When monoclinic Ca2YCuS4 [C2/m] is calculated with r2SCAN, the formation energy is -2.02 eV per atom.
We ran r2SCANh on rhombohedral TlBiHf2O6 [R3] and found that its formation energy is -2.64 eV per atom.
When trigonal LaNi4CuH6 [P3m1] is calculated with r2SCAN, the formation energy is -0.23 eV per atom.
We ran r2SCAN on rhombohedral LiVN2 [R-3m] and found that its formation energy is -0.93 eV per atom.